When a neutral Os interstitial (Os_i) in YOs2Si2 (space group I4/mmm, No. 139) (25-atom host supercell) is calculated with HSEsol, the density of states N(E) averaged over approximately EF ± 0.4 eV is 0.386 states/eV per atom.
When LaAuZn2In (space group I-4m2, No. 119) is calculated with r²SCAN, the density of states N(E) averaged over approximately EF ± 0.4 eV is 0.590 states/eV per atom.
We ran GFN1-xTB (tight binding) on the neutral Ge vacancy (VGe) (site 2 of 7) in Ge7Si4C3 (space group R3m, No. 160) (42-atom host supercell) and found that its density of states N(E) averaged over approximately EF ± 0.4 eV is 0.149 states/eV per atom.
When TaRhNi4 (space group F-43m, No. 216) is calculated with PBEsol, the density of states N(E) averaged over approximately EF ± 0.4 eV is 1.148 states/eV per atom, the Hill shear modulus is 125.3 GPa, the modulus of elasticity (Hill average) is 324.3 GPa, the C11 is 424.1 GPa, the C12 is 182.2 GPa and the C44 is 128.3 GPa.
We ran PBEsol on In on the Pd site (InPd) (site 2 of 2) in D024 TiPd3 (substituted fraction x = 1/36) and found that its density of states N(E) averaged over approximately EF ± 0.4 eV is 0.633 states/eV per atom.
We ran vdW-DF2 on Sc3Zr (space group P-6m2) and found that its density of states N(E) averaged over approximately EF ± 0.4 eV is 1.657 states/eV per atom.
We ran SOGGA on Zr6NO (space group P-31c, No. 163) and found that its density of states N(E) averaged over approximately EF ± 0.4 eV is 0.709 states/eV per atom.
When neutral antisite Ta on the Zr sublattice (TaZr) (site 2 of 4) in Zr2Ta2AlC3 (space group P3m1, No. 156) (48-atom host supercell) is calculated with r²SCAN, the density of states N(E) averaged over approximately EF ± 0.4 eV is 0.299 states/eV per atom.
We ran r2SCAN-L on Fe3Ni20B6 (space group Fm-3m, No. 225) and found that its density of states N(E) averaged over approximately EF ± 0.4 eV is 0.750 states/eV per atom, its spin polarisation of the electronic states near the Fermi level is -29.54 % and its largest single-site spin moment (m_max) is 3.184 μ_B.
We ran HISS on neutral antisite Zr on the Ti sublattice (ZrTi) in Zr3Ti2N5 (space group I4/mmm, No. 139) (50-atom host supercell) and found that its density of states N(E) averaged over approximately EF ± 0.4 eV is 0.322 states/eV per atom.
When Na substituting for Ta in alpha-Ta2C (space group P-3m1) (1 in 18) is calculated with r2SCAN+SOC, the density of states N(E) averaged over approximately EF ± 0.4 eV is 0.302 states/eV per atom.
When Ti2GaC MAX phase is calculated with HSE06, the density of states N(E) averaged over approximately EF ± 0.4 eV is 0.271 states/eV per atom.
When Au3AgSn3 (space group R-3, No. 148) is calculated with PBEsol, the density of states N(E) averaged over approximately EF ± 0.4 eV is 0.346 states/eV per atom.
When Ti substituting for Mo in MgMo2Si2 (space group P4/mbm) (1 in 12) is calculated with r²SCAN, the density of states N(E) averaged over approximately EF ± 0.4 eV is 0.234 states/eV per atom.
When ZrAgCu (space group P-6m2, No. 187) is calculated with HISS, the density of states N(E) averaged over approximately EF ± 0.4 eV is 0.514 states/eV per atom.
We ran r2SCAN+SOC on Sc5Ti3N8 (space group R-3m) and found that its density of states N(E) averaged over approximately EF ± 0.4 eV is 0.257 states/eV per atom.
We ran SG4 on In on the Ga site (InGa) in Mg5GaSn (space group P4/mmm, No. 123) (substituted fraction x = 1/8) (remark: doubtful) and found that its density of states N(E) averaged over approximately EF ± 0.4 eV is 0.292 states/eV per atom.
When BaZnAlSi2 (space group I-4m2) is calculated with PBEsol, the density of states N(E) averaged over approximately EF ± 0.4 eV is 0.377 states/eV per atom.
When neutral antisite S on the As sublattice (SAs) in Sn4AsSeS2 (space group P2/m, No. 10) (32-atom host supercell) is calculated with r²SCAN, the density of states N(E) averaged over approximately EF ± 0.4 eV is 0.284 states/eV per atom.
We ran WC on a neutral Ga vacancy in YRu2Ga2B (space group P4/mmm) (24-atom cell) and found that its density of states N(E) averaged over approximately EF ± 0.4 eV is 0.457 states/eV per atom.
We ran rev-vdW-DF2 on Zr2TaSnSe8 (space group Pm) and found that its density of states N(E) averaged over approximately EF ± 0.4 eV is 0.269 states/eV per atom.
We ran rev-vdW-DF2 on Na on the In site (NaIn) (6-fold site) in In3Se4 (space group R-3m, No. 166) (substituted fraction x = 1/12) and found that its density of states N(E) averaged over approximately EF ± 0.4 eV is 0.108 states/eV per atom.
We ran PBEsol on B20 NiSi (space group P213, No. 198) and found that its density of states N(E) averaged over approximately EF ± 0.4 eV is 0.353 states/eV per atom.
We ran r²SCAN on La2Au4AgGe3 (space group P-4m2, No. 115) and found that its density of states N(E) averaged over approximately EF ± 0.4 eV is 0.405 states/eV per atom.